DFT results

Ru(0001) slab with an ordered (2×2) overlayer of O adatoms in threefold hcp positions (¼ monolayer), surface Ru atom (bonded to O and 9 Ru, and to 2 O of the adsorbate; 1.0 Å below the adsorbate-free surface's top heavy atom) beside reacted RuO4 (split into O2Ru (on Ru) and 2 × O (on Ru)), θ = 0.99 nm⁻² by PBEsol ΔSCF on r2SCAN+rVV10 geometries (remark: its lab check passed, but had no case like this; other products may be lower) -> Fermi-referenced Ru 3d5/2 XPS binding energy calibrated to a single measured peak 280.55 eV, ΔBE(Ru 3d5/2) vs. the substrate peak 0.56 eV
phosphosilicate glass (PSG) with P:Si = 1:8 (Si₃₂P₄O₇₄ model), reaction Si-O + NH3 → Si-NH2 + H-O of one molecule with one Si-O bond, single typical site: bond length 1.61 Å, Si under attack with 4 O neighbors, departing O with 2 Si neighbors and a bond angle of 156° by r2SCAN on r2SCAN+rVV10 geometries (remark: the same calculation in r2SCAN+rVV10 missed its lab check on reaction energies; the glass is a bond-switching model; other bonds change too; the attacked bond doesn't fully break) -> net reaction energy E_rxn (reference: molecule in vacuum and empty glass matrix, negative values favorable) 1.06 eV
outward diffusion of O at the Al/Co-terminated CoAl(110) surface, the most weakly bound atom of an adsorbed layer of 10.3 O atoms/nm² (7 per cell), with the others left on the surface, from its most stable site up to 2.15 Å deep to that on the surface by BEEF-vdW + harmonic transition-state theory on rescaled rev-vdW-DF2 geometries and vibrations (remark: not checked against measurements; metastable, as a structure with another adatom moved lies lower; magnetic, but relaxed without spin) -> common logarithm of the first-order rate constant (s⁻¹) at 200 °C 13.0, common logarithm of the first-order rate constant (s⁻¹) at 300 °C 13.0, common logarithm of the first-order rate constant (s⁻¹) at 400 °C 13.0
Cl-covered monoclinic HfO₂(1̄11), 9.2 Cl atoms/nm², ligand transfer Cl* + CH3COOH → CH3COO* + HCl, which hands CH3COO to a top Hf atom (originally bonded to 4 O and 3 Cl), lateral cell area of 1.31 nm² by HSE06-D3(BJ)//r2SCAN+rVV10 (remark: r2SCAN+rVV10 missed its lab check on barriers; a far lower form of the product probably exists; includes the strain of a crowded layer) -> reverse barrier from the adsorbed products 0.87 eV
Y₃Cu₄Sn₄ (Immm), crystal structure from r²SCAN, cell edges a, b, c in order of increasing length by LAK -> ballistic conductance per unit area across the (001) plane 0.172 ×10¹⁵ S/m², ballistic conductance per unit area across the (100) plane 0.260 ×10¹⁵ S/m², ballistic conductance per unit area across the (010) plane 0.198 ×10¹⁵ S/m², ballistic conductance per unit area across the (110) plane 0.261 ×10¹⁵ S/m², ballistic conductance per unit area across the (101) plane 0.256 ×10¹⁵ S/m², ballistic conductance per unit area across the (011) plane 0.201 ×10¹⁵ S/m²
low-density amorphous InGaZnO₄ (5.24 g/cm³), O atom (bonded to 2 Ga and 1 Zn; 3.70 Å from the defect) at an O vacancy holding one H (charge -1; as H on metal; the missing O was bonded to 2 In and 2 Zn; nearest metals In at 1.7 Å, Zn at 1.8 Å, In at 2.1 Å, Zn at 2.3 Å and Ga at 3.4 Å) by HSE06 on r2SCAN geometries (remark: such values missed their lab check; a learned potential made the glass; it may ionize in a larger cell; metals trap two of the electrons, and in HSE06 such forms are almost never as stable as charge +1) -> nuclear quadrupole coupling constant C_Q of ¹⁷O 4.50 MHz
reaction SnH₂I(g) + e⁻ → SnHI(g) + H⁻(g) by CCSD(T)//ωB97X-D3(BJ) (remark: not checked against measurements) -> minimum energy thermochemically required for the reaction at 0 K 0.87 eV
gas-phase reaction SiH3Cl → SiHCl + H2 by transition-state theory on CCSD(T)//PBE0-D3(BJ) with Lindemann falloff (remark: the same calculation in ωB97M-V missed its lab check on main-group rates) -> log₁₀ of the unimolecular rate constant k_uni (s⁻¹) at 300 °C in 100 Pa of N₂ -11.5
OH-terminated α-cristobalite SiO₂(101) with 4.9 single Si-OH groups per nm², band of the bend of CH bonded to two C (the 4th highest in wavenumber of 7 such; 2 modes per cell) at the reacting site after the step O-H* + SiPh(OMe)3 → O-SiPh(OMe)2* + MeOH, lateral cell size 1.6 nm² by PBEsol (remark: not checked against measurements; the product may have lower forms) -> I_IR per cell (E ⊥ surface) 0.1 km/mol
gas-phase dissociation SiMe(OH)⁻ → Si(OH)⁻ + CH3 by ωB97M-V//ωB97X-D3(BJ) (remark: not checked against measurements; more diffuse functions might bind the anion more; the ion is at best metastable) -> ΔE_diss(0 K) 2.84 eV
free-standing ZrO₂ slab (parent phase: polar orthorhombic Pca21, orientation: (011), cation layers: 8), top and bottom surfaces each with 3 adsorbed HF per 38 Å² cell, polar direction c by r2SCAN+rVV10 (remark: not checked against measurements) -> average net cation charge from Bader analysis in cation layer 7, counted from the face with positive bound charge 2.69 e, average net cation charge from Bader analysis in cation layer 8, counted from the face with positive bound charge 2.74 e
Cr + Sb system (two neutral atoms in free space), lowest state found, referenced to the free atoms by scalar-relativistic Hartree-Fock (remark: not checked against measurements) -> interaction potential at an internuclear distance of 0.3 Å 7873.3 eV, interaction potential at an internuclear distance of 0.35 Å 5313.4 eV, interaction potential at an internuclear distance of 0.4 Å 3726.5 eV, interaction potential at an internuclear distance of 0.45 Å 2704.1 eV, interaction potential at an internuclear distance of 0.5 Å 1993.3 eV, interaction potential at an internuclear distance of 0.6 Å 1082.3 eV
Si(001)-(2×1), bare except at the reaction site, reaction SiH2* → SiH* + H* (decomposition of an adsorbed fragment; the group's H moves to a surface Si atom that is bonded to its site) bridging neighbouring atoms of two dimers in one row (Si and Si), 2.36 nm² slab cell by transition-state theory on HSE06-D3(BJ)//r2SCAN+rVV10 (remark: r2SCAN+rVV10 missed its lab check on barriers; the reference surface relaxed to a lower form) -> common logarithm of the reaction rate constant over the barrier (s⁻¹) at T = 400 °C 5.0, common logarithm of the reaction rate constant over the barrier (s⁻¹) at T = 600 °C 6.9, common logarithm of the reaction rate constant over the barrier (s⁻¹) at T = 800 °C 8.1, common logarithm of the reaction rate constant over the barrier (s⁻¹) at T = 1000 °C 8.9
H-covered In0.5Ga0.5P(001)-2×2, band of the scissor of PH2 bonded to P (one mode per cell) at the reacting site after the step PH3(g) + H* → PH2* + H2(g) (at a surface P atom; with one H on each dimer), lateral cell size 1.3 nm² by PBEsol (remark: the product may have lower forms) -> ω_harm 1039 1/cm
CoSi₂(111) (bare, Si-Co-Si termination), Cl atom (bonded to B, and to Si of the surface; one of 3 alike) of intact adsorbed BCl3, θ = 0.91 nm⁻² by r2SCAN+rVV10 (remark: at best metastable, as a reacted form is lower) -> Cl–B bond length 1.96 Å, r(Cl_ads–Si_surf) 2.37 Å, perpendicular height above the outermost heavy atom of the adsorbate-free substrate 2.3 Å
wurtzite zinc oxide, vacancy–H complex (v_Zn–Hᵢ), charge +1, spin 1, about Cs symmetry, nucleus: O with 4 Zn at 1.95 to 1.99 Å, 3.04 Å from the atom with the most spin, mean of 2 alike by r2SCAN on HSE06 geometries -> eQV_zz/h at the ¹⁷O nucleus -0.68 MHz, atomic spin population (Voronoi partitioning) 0.046 electrons
Ni₂Al₃ (P3̄m1), Mg replacing Ni by PBEsol (remark: not checked against measurements) -> formation energy relative to the most stable Mg site in the extreme Ni-rich limit, where a native defect has zero formation energy 1.41 eV, formation energy relative to the most stable Mg site in the extreme Al-rich limit, where a native defect has zero formation energy 0.28 eV, E_f − E_f,min for Mg sites at mid-range chemical potentials 0.74 eV
second transition state in the aqueous cleavage of the Si-O bond of Si(OSiH3)2(NH2)-OSiH3 (a cluster model of silicon oxynitride) by water (helped by H3PO4), 3 further explicit waters, etchant at 1 mol/L, associative path; at this point: H transfer by ωB97M-V/SMD//B3LYP-D4 -> Si–O(leaving group) Wiberg bond index 0.70, partial charge on the central Si from IAO population analysis 1.86 e, IAO charge q(O) of the leaving atom -1.01 e
adsorbed Rh atom on Rh/Si-terminated RhSi(101) (MnP structure), surface atoms displaced to the lowest-energy structure found in the as-cut cell by r2SCAN (remark: not checked against measurements; uses lower magnetic states in which it wasn't relaxed) -> Vineyard attempt frequency across [010] 12 THz, magnitude of the imaginary phonon frequency at the diffusion saddle point, across [010] 1.1 THz
Co_i (intralayer) in free-standing monolayer 2H-WS₂ by rev-vdW-DF2 (remark: the same atoms are lower as another defect; not checked against measurements) -> binding energy of the free neutral atom to the sheet (positive if bound) -0.16 eV
dititanium nitride (P4₂/mnm), C interstitial migration, C on the N site with that atom kicked out in the ground state, along the fastest diffusion direction, [001], CH₄ and H₂ at 1 bar each, assuming a dilute solution and no compound formation by r2SCAN + harmonic transition-state theory (remark: not checked against measurements; the lowest interstitial has a host atom off its site, which may take a high barrier to reach; in the undisturbed crystal it would dissolve less, bind to vacancies much more strongly and perhaps move faster; reaching this path from the most stable site may cost more; beyond the dilute limit, so only a formal value) -> log₁₀ of the permeability Φ (atoms m⁻¹ s⁻¹) at 100 °C 11.2, log₁₀ of the permeability Φ (atoms m⁻¹ s⁻¹) at 400 °C 18.4, log₁₀ of the permeability Φ (atoms m⁻¹ s⁻¹) at 800 °C 22.0
gaseous CoCl⁻, quartet, anion of: cobalt monochloride by B2GP-PLYP-D3(BJ)//ωB97X-D3(BJ) (remark: the doublet is spin-contaminated, so the true gap may differ much) -> doublet-state electronic energy with respect to the quartet state 0.05 eV
gas-phase reaction BiCl2(NEt2) → BiCl2 + NEt2 by PBE0-D3(BJ) -> R(Bi-N_LG) in the reactant, LG = leaving group 2.107 Å, Σ(Wiberg-Mayer bond orders) to the leaving ligand 0.91, relaxed force constant of the bond that breaks 235 N/m, q_Bader(leaving ligand) in the reactant -0.40 e, electronic dissociation energy to unrelaxed fragments 220 kJ mol⁻¹
interstitial hydrogen near the interface between amorphous HfO₂ and the underlying amorphous InGaZn₄O₇, 0.5 Å from interface 2 in a-InGaZn₄O₇, bonded to 1 O for q = +1 and to 2 Zn for q = -1 by HISS (remark: one site in one model; one charge is only metastable; the glass itself may hold the carrier; its depth differs with its charge; the same calculation in HSE06 missed its lab check) -> thermodynamic charge-state transition energy (+1/-1) measured from the valence band top of amorphous InGaZn₄O₇ 3.85 eV
atomic Al adsorbed on Rh(111) precovered with 9.9 AlCl per nm², 1.01 nm² cell by r2SCAN+rVV10//rev-vdW-DF2 (remark: the same calculation in rev-vdW-DF2 missed its lab check on clean surfaces; the layer rearranges into a higher form than its reference, and a lower one may exist; the slab's lower magnetic state isn't used) -> formation energy relative to Al(s) -0.75 eV, ΔΔE_ads vs. clean surface (positive = weaker binding) 0.32 eV
gaseous IrOF2⁺, singlet, cation of: difluorooxoiridium by ωB97M-V//ωB97X-D3(BJ) -> triplet energy relative to the singlet (without ZPE) 0.33 eV
H interstitial close to the Si(001)/Si₂N₂O interface, 4.3 Å from interface 2 in a-Si₂N₂O, bonded to 1 N for q = +1 and to 2 Si for q = -1 by r2SCAN (remark: one site in one model; one charge is only metastable; its depth differs with its charge; the same calculation in HSE06 missed its lab check) -> (+1/-1) charge transition level above the Si VBM 0.89 eV
gas-phase dissociative electron attachment e⁻ + B(OiPr) → B⁻ + OiPr by r2SCAN-D4//ωB97X-D3(BJ) (remark: not checked against measurements) -> minimum energy thermochemically required for the reaction at 0 K 5.57 eV
Mo2N (I41/amd), Si migration by the interstitial mechanism by r2SCAN (remark: not checked against measurements; the host's order may not be its lowest; the perfect host can distort, which makes this less sure; a lower, rearranged form of the interstitial may be missing; a lower, disordered structure isn't counted) -> in-plane migration barrier, (001) plane 1.71 eV, migration energy for three-dimensional diffusion 2.23 eV, solution energy at the highest saddle point, relative to bulk Si 5.00 eV
substitutional Ge at a lattice site 2.3 Å below the stepped Mo(321) surface by rev-vdW-DF2 -> height of Ge relative to the top atomic plane of the clean surface -2.37 Å, distance of Ge from the ideal lattice position 0.05 Å, r(Ge–nearest Mo) 2.65 Å, atoms-in-molecules (AIM) charge of germanium -0.33 e, largest host-lattice atomic displacement u_max 0.15 Å
reaction NiCp(NO)* → Ni(NO)* + (Cp)* on Al/Ni-terminated NiAl(110) by rev-vdW-DF2 (remark: this method puts whole depositions too far uphill) -> reaction energy with each species adsorbed separately 1.17 eV
the transition state of the gas-phase reaction Ru(dmbd)(CO)2 + C6H5OH → RuH(OC6H5)(dmbd)(CO)2, singlet path; second reactant: a molecular model of a phenolic hydroxyl; surface modeled: an oxidised carbon mask, or a resist; dmbd: 2,3-dimethylbutadiene by ωB97X-D3(BJ) -> absolute value of the imaginary frequency 1118 1/cm, Hirshfeld charge of the first reactant fragment 0.27 e